First-principles data

(110) HfTa2B4 surface [Immm] by DFT (r2SCAN) => γ_surf 3.26 J/m^2
ScCo2Ge [Fm-3m] by DFT (r2SCAN) => root-mean-square Fermi speed ⟨v_F²⟩^(1/2) 5.62 10⁵ m/s, plasma frequency ω_p along a 3.82 eV, Drude plasma frequency for E ∥ b 3.82 eV, c-axis plasma frequency 3.82 eV
(100) Cd2Sn2As3P surface [C2] by DFT (r2SCAN) => γ_surf 0.62 J/m^2
MgZrN2 [I4_1/amd], gap: HSE06, wavelength: 589, thickness: 500 by r2SCAN with spin-orbit coupling, by independent particles and with the shift to HSE06's gap => polarization-dependent absorption edge shift including spin-orbit effects 0.18 eV, α at 589 nm with spin–orbit interaction 0.04 per μm, solar cell efficiency limit η_max at 500 nm absorber thickness including spin-orbit interaction 6.9 %, high-frequency dielectric constant in the independent-particle approximation with spin-orbit coupling 7.38